DFT results

Formula  Case  Theory  ΔE_ZPE of the intrinsic activation barrier (adsorbed state → TS) [eV]  ZPE correction to the apparent activation barrier, measured from the separated reactants [eV]  Change in the pre-reaction adsorption energy on including ZPE [eV]  ZPE correction to the reaction energy, separated reactants → separated products [eV]
alpha-cristobalite SiO₂ (101) surface, single silanol coverage 4.9 /nm²  reaction O-H* + ReF6 → O-ReF5* + HF (first ligand exchange), 1.63 nm² cell  r²SCAN+rVV10  -0.05  -0.04  0.01  -0.06